Calculated properties

Compound & Case & Theory & Remark & Isotropic hf interaction constant a of ⁶⁹Ga [MHz] & Axial hyperfine coupling constant b of ⁶⁹Ga (with A∥ = a + 2b) [MHz] \\
\hline
hexagonal GaN & defect pair of a calcium atom occupying a gallium lattice site and a calcium atom occupying a gallium lattice site, charge -1, spin 1/2, about Cs symmetry, nucleus: Ga with 4 N at 1.94 to 1.96 Å, 3.36 Å from the atom with the most spin & HSE06 & the isotropic part lacks core polarization & -9.02 & 0.46 \\